r2SCAN on r2SCAN+rVV10 geometries gives reacted Br2 (split into 2 × Br (on Ru)) on bare Ru(0001) surface (surface coverage 0.99 nm⁻²) (remark: other products may be lower) a Φ_(surface+adsorbate) of 4.79 eV.
r2SCAN on r2SCAN+rVV10 geometries predicts that intact adsorbed AsH3 on bare Rh(111) surface (surface coverage 1.01 nm⁻²) (remark: at best metastable, as a reacted form is lower) has a Φ_(surface+adsorbate) of 4.45 eV.